Simulation summary

Calculations on Zr5BBi3 [P63/mcm] with DFT (r2SCAN) yield an absorptive part ε2 of the interband dielectric function averaged from 800 to 2500 nm of 39.

With r2SCAN+rVV10, we obtain for monoclinic La4IrPSe2 [#10] an absorptive part ε2 of the interband dielectric function averaged from 800 to 2500 nm of 7.1.

Calculations on tetragonal Sc3RhO [#140] with DFT (r2SCAN) yield an absorptive part ε2 of the interband dielectric function averaged from 800 to 2500 nm of 22.

Calculations on tetragonal YMnCoP2 [#119] with DFT (r2SCAN) yield an absorptive part ε2 of the interband dielectric function averaged from 800 to 2500 nm of 26.

Calculations on orthorhombic BaAu5Ge2 [#71] with DFT (r2SCAN) yield an absorptive part ε2 of the interband dielectric function averaged from 800 to 2500 nm of 25.

With DFT (r2SCAN), we obtain for inverse perovskite Er3InN an absorptive part ε2 of the interband dielectric function averaged from 800 to 2500 nm of 3.1.

With DFT (r2SCAN), we obtain for monoclinic Rh3Cu7 [#12] an absorptive part ε2 of the interband dielectric function averaged from 800 to 2500 nm of 58.

Calculations on hexagonal Y2NiP2 [#194] with DFT (r2SCAN) yield an absorptive part ε2 of the interband dielectric function averaged from 800 to 2500 nm of 12.

With DFT (r2SCAN), we obtain for tetragonal LaIrPH [#129] an absorptive part ε2 of the interband dielectric function averaged from 800 to 2500 nm of 17.

Calculations on La3Ir2Si2 [Cmcm] with DFT (r2SCAN) yield an absorptive part ε2 of the interband dielectric function averaged from 800 to 2500 nm of 38.

With DFT (r2SCAN), we obtain for orthorhombic Rh6Zn5Ge [#65] an absorptive part ε2 of the interband dielectric function averaged from 800 to 2500 nm of 16.

With DFT (r2SCAN), we obtain for hexagonal Zr3Co2RhGa3 [#189] an absorptive part ε2 of the interband dielectric function averaged from 800 to 2500 nm of 21.